Calculated properties

[HSE06 ΔSCF on r2SCAN geometries] amorphous In-Ga-Zn oxide (In:Ga:Zn = 3:1:2), Ga atom (neighbours O at 1.82, 1.87, 1.88, 1.93 and 2.21 Å; nearest metal Ga at 2.97 Å; 2.5 Å from the defect) at interstitial H (charge +1; as a hydroxyl; nearest metals In at 2.5 Å, Ga at 2.5 Å, In at 2.6 Å, In at 2.7 Å and Zn at 2.8 Å) (remark: not checked against measurements; a learned potential made the glass; without the cell's charged background, about 0.2 eV higher per unit of positive charge): Ga 2p chemical shift in binding energy, referenced to the average of all Ga sites in the defect-free film = -0.25 eV
[binary-encounter-Bethe (BEB) theory on G0W0 levels//ωB97X-D3(BJ)] gaseous RuMe3, name: trimethylruthenium (remark: not checked against measurements): 50 eV total electron ionisation (EI) cross-section = 17.4 Å², 70 eV total electron ionisation (EI) cross-section = 18.0 Å², 100 eV total electron ionisation (EI) cross-section = 17.3 Å², 200 eV total electron ionisation (EI) cross-section = 13.6 Å², 500 eV total electron ionisation (EI) cross-section = 7.94 Å², 1000 eV total electron ionisation (EI) cross-section = 4.80 Å²
[DFT-PBEsol] HfO₂:Nd (Pca2₁, 6.25% cation-site substitution, 1.56% of O sites vacant for charge balance), (111) film, +2% biaxial strain, Hf₃₀Nd₂O₆₃ SQS cell, homogeneous polarization switching via Pbcm with O crossing the cation planes (remark: the same calculation in r2SCAN+rVV10 missed its lab check; real films switch at far lower fields): forward intrinsic coercive field (maximum-slope estimate from the switching path) = 19.4 MV/cm, theoretical intrinsic coercivity from the steepest slope of the polarization-reversal path, backward = 18.5 MV/cm
[PBE0-D3(BJ)] gas-phase reaction TiBr4 + NH3 → TiBr3(NH2) + HBr (remark: not checked against measurements): entropy change of the reaction at 298 K and 1 bar = 26 J/(mol K)
[r2SCAN+rVV10] rocksalt MgO with 4 Al_Mg and 2 V_Mg per 16 f.u., lowest-energy configuration found, zero stress, space group C2/m, pseudocubic axes with a ≤ b ≤ c (remark: not checked against measurements): cell parameter a = 4.107 angstrom, unit cell parameter b = 4.121 angstrom, c lattice parameter = 4.133 angstrom, V per formula unit = 17.49 Å3, largest departure of a unit-cell angle from 90° = 0.1 deg
[DFT-HSE06] interstitial H near the interface of pseudomorphic Si on Si0.75Ge0.25(001), 2.7 Å into the Si0.75Ge0.25 from interface 1, bonded to 2 Si at charge +1, bonded to 1 Si at charge -1, Fermi level at the VBM of Si0.75Ge0.25, against H2 molecules (remark: one site in one model; not checked against measurements): formation energy of the +1 charge state = 1.02 eV, formation energy of the 0 charge state = 1.74 eV, formation energy of the -1 charge state = 2.17 eV
[DFT-r2SCAN] MgZn₇Se₈ (F4̄3m, #216), Cu_Mg, ordered phase of the alloy: unpaired electron count at charge 0 = 1, unpaired electron count at charge -1 = 0.0
[HISS] SiO₂/Si(001), Si dangling bond (backed by three Si, a centre of the Pb family) near the interface, 0.9 Å into the Si from interface 1, total charge -1, reaction: Si-H + H in a bond of the channel → bare Si + H2 (remark: one path at one site in one model; the bonds that change differ from those named; the same calculation in HSE06 missed its lab check): energy of the transition state relative to the neutral dangling bond alone, H2 in the gas and an electron at the conduction edge of Si = 0.57 eV, energy of the final state relative to the neutral dangling bond alone, H2 in the gas and an electron at the conduction edge of Si = -0.08 eV
[binary-encounter-Bethe (BEB) theory on G0W0 levels//ωB97X-D3(BJ)] gaseous Sr(C5Me5)2, name: bis(pentamethylcyclopentadienyl)strontium (remark: not checked against measurements): 8 eV total electron ionisation (EI) cross-section = 1.02 Å², 10 eV total electron ionisation (EI) cross-section = 3.40 Å², 12 eV total electron ionisation (EI) cross-section = 5.98 Å², 15 eV total electron ionisation (EI) cross-section = 12.4 Å², 20 eV total electron ionisation (EI) cross-section = 25.8 Å², 30 eV total electron ionisation (EI) cross-section = 44.2 Å²
[HSE06-D3(BJ)//r2SCAN+rVV10 with a CCSD(T) cluster correction] low quartz SiO₂(101̄0) with 7.6 vicinal silanols per square nanometre, etch step (*O)3SiF + HF(g) + HF(g) → (*O)2SiF2 + *OH + HF(g) (HF breaking the Si-O back bond, with a second HF as the proton's relay), 1.31 nm² slab model (remark: r2SCAN+rVV10 missed its lab check on barriers; a lower path may exist; the reference surface relaxed to a lower form): energy barrier from the adsorbed reactants to the transition state = 2.59 eV, barrier height relative to the separated reactants = 1.39 eV, backward activation energy Ea,b (adsorbed products as reference) = 1.40 eV
[r2SCAN ΔSCF] monoclinic HfO₂ (P2₁/c, #14), (Y_Hf–S_O) defect complex, charge +1, on the O site with 3 Hf at 2.04 to 2.14 Å, atom: S with 1 O at 1.71 Å, 3 Hf at 2.51 to 2.67 Å and 1 Y at 2.71 Å, part of the defect (remark: such values missed their lab check, which had only other elements): S 2p XPS chemical shift vs. S on the O site (q = 0) = 2.86 eV, initial-state term of ΔEB(S 2p) (reference: S on the O site, defect charge 0) = 2.80 eV, core-hole screening contribution to the S 2p binding-energy shift with respect to substitutional S_O with charge 0 = 0.06 eV
[TASK] N_O near the a-SiO₂/a-InGaZnO₄ interface, layer: amorphous InGaZnO₄, distance from interface 1: 2.5 Å, bonded atoms: 1 Ga + 1 In + 1 Zn (remark: one site in one model; the glass itself may hold the carrier; includes a wider rearrangement of the stack; not converged with the cell's size; an unsure charge correction; its depth differs with its charge; the same calculation in HSE06 missed its lab check): thermodynamic transition level ε(+5/+2) relative to the valence band maximum of amorphous InGaZnO₄ = 0.69 eV
[LAK on r2SCAN geometries] indium gallium oxide (amorphous, 1 In per 5 Ga), O atom (bonded to 3 Ga at 1.87 to 1.88 Å), melt-quench model no. 3, without defects (remark: such values missed their lab check; a learned potential made the glass): ¹⁷O quadrupolar coupling constant C_Q = 5.77 MHz
[DFT-r2SCAN] Hf interstitial in a-W₄N, atom relaxed after insertion at the largest voids, unweighted mean over sites (remark: a learned potential made the glass): Bader charge of Hf at its equilibrium site = 1.55 e, Bader volume of Hf at its equilibrium site = 12.4 Å3, magnetic moment of Hf at rest = 0 Bohr magnetons, nearest-neighbor distance of Hf in the relaxed structure = 2.15 angstrom
[rev-vdW-DF2] bare Al(111) substrate, ordered monolayer of the alcohol C4H10O (R-OH → RO* + ½ H2, R = butyl), 4.84 molecules per square nanometre, with 1 in the computational cell (remark: not checked against measurements): WF of the uncoated surface = 4.29 eV
[DFT-r2SCAN] TaN (P-6m2), Pt on N's site (remark: not checked against measurements): heat of solution of platinum (references: bulk Pt, N₂) = 10.27 eV
[PBEsol ΔSCF on r2SCAN+rVV10 geometries] non-crystalline InGaZnO₄ carrying 6.9 OH per nm² of surface, N atom (bonded to 2 C and Ga) of intact adsorbed Ga(NMe2)3, adsorbed at an areal density of 0.86/nm² (remark: its lab check passed, but had no case like this; one small patch, and a learned potential made the glass; the surface is metastable, as it has a lower form; a bond of the surface opens): N 1s BE (vs. E_vac of the adsorbate-free surface, one-point calibration to experiment) = 402.91 eV
[DFT-HSE06] amorphous indium zinc oxide (1:3 In:Zn) with one O replaced by F, site: O, original neighbors: In 2.08 Å, In 2.11 Å, Zn 2.15 Å, In 2.35 Å (remark: a learned potential made the glass; not checked against measurements; one site in one model): Fermi level, counted upwards from the conduction band minimum, at which the ion takes two electrons and parts into a neutral O vacancy and a distant ion (charge +1) = 0.58 eV
[HSE06+D3(BJ)//r2SCAN+rVV10] In_4 on ML 1T-HfS₂, unreacted on the surface (remark: the same calculation in r2SCAN+rVV10 missed its lab check; a larger cell may hold a lower, longer shape; the program warned about an electronic state): energy difference between heaped or upright and flat-lying structures (former minus latter) = 0.83 eV
[DFT-r2SCAN] TiB2 (P6/mmm), AlB2-type structure, in tension along [0001], other stresses relaxed (remark: not checked against measurements; approximate; only a few wavevectors were tested): ideal strength (true stress, limited by phonon instability) = 60.9 GPa, relative elongation ΔL/L0 at the first loss of stability = 25.3 %
[LAK on r2SCAN geometries] indium gallium oxide (amorphous, 2 In per 1 Ga), Ga atom (with a share of the trapped electrons; neighbours O at 1.89, 1.91, 2.08 and 2.08 Å; nearest metal In at 2.66 Å; 1.85 Å from the defect) at an O vacancy (charge 0; the missing O was bonded to 1 In and 2 Ga; nearest metals In at 1.8 Å, Ga at 1.8 Å, Ga at 2.7 Å, Ga at 3.0 Å and In at 3.6 Å) (remark: such values missed their lab check; a learned potential made the glass; the structure isn't a minimum in HSE06; it may ionize in a larger cell): gallium-71 quadrupolar coupling C_Q = 30.7 MHz, quadrupolar asymmetry = 0.48
[harmonic transition-state theory on r2SCAN+rVV10//rev-vdW-DF2] the reaction Rh(CH2CHCH2)3* + O* → Rh(CH2CHCH2)2(CH2CHCH)* + OH* on Rh(211) precovered with 7.9 O per nm², 1.78 nm² cell (remark: the same calculation in rev-vdW-DF2 missed its lab check on clean surfaces' barriers; the layer rearranges into a higher form than its reference, and a lower one may exist; the barrier may be far too high, as the path may not begin at the reactant's lowest pose; the slab's lower magnetic state isn't used; may be too fast, as any rise to the separated fragments isn't counted): log10(kf/s⁻¹) at 200 °C, per site at unit coverages = -1.0, log10(kf/s⁻¹) at 300 °C, per site at unit coverages = 1.5, log10(kf/s⁻¹) at 400 °C, per site at unit coverages = 3.2
[ωB97X-D3(BJ)] gaseous Ru(CO)(tBu-dad)⁺, doublet, rearranged, cation of: carbonyl(1,4-di-tert-butyl-1,4-diazabutadiene)ruthenium: energy of zero-point vibrations = 8.188 eV
[DFT-r2SCAN] additional O atom in a-Ti₄₇N₃₃O₂₀, averaged over supercells, half-occupancy condition for the most stable site with an ideal triplet O₂ gas (remark: not checked against measurements; the glass itself settled at a site, which makes this unsure; a cell of the glass isn't fully settled; a most stable site has a host atom moved to another place, and a lower one may have been missed; a learned potential made the glass): log10 of the gas pressure in bar at 25 °C = -157.4, log10 of the gas pressure in bar at 100 °C = -123.8, log10 of the gas pressure in bar at 400 °C = -64.5